Computed values

Calculations on the reaction O-H* + (O)2Ti(OiPr)2* → (O)3Ti(OiPr)* + iPrOH (later ligand exchange; following O-H* + Ti(OiPr)4 → O-Ti(OiPr)3* + iPrOH and then O-H* + O-Ti(OiPr)3* → (O)2Ti(OiPr)2* + iPrOH; the grafted Ti is bonded to two O and one OH of the surface) on hydroxylated α-Al2O3(0001), with 15.3 bridging OH per nm² (lateral cell size 1.37 nm²) with r2SCAN+rVV10 (remark: charges from the smooth valence density) yield a Bader charge of the reacting H atom at the transition state of 0.64 e and a Bader charge of the reacting Ti atom at the transition state of 2.27 e.
With r2SCAN+rVV10, we obtain for the reaction Cl* + H* → HCl(g) (recombinative desorption) at two bonded surface atoms (C-Cl and C-H) on otherwise H-covered diamond(110) (1.07 nm² cell) (remark: the saddle may be that of another motion) a Bader charge of the reacting H atom at the transition state of 0.29 e and a Bader charge of the reacting Cl atom at the transition state of -0.29 e.
Calculations on the reaction O-H* + SnEt4 → O-SnEt3* + C2H6 (first ligand exchange) on hydroxylated (110) face of rutile SnO2 with 4.7 terminal OH and 4.7 bridging OH per nm² (lateral cell area of 1.29 nm²) with r2SCAN+rVV10 (remark: other bonds change too; sensitive to the slab's thickness) yield a Bader charge of the reacting H atom at the transition state of 0.41 e, a Bader charge of the reacting Sn atom at the transition state of 1.59 e and a Bader charge of the reacting C atom at the transition state of -0.45 e.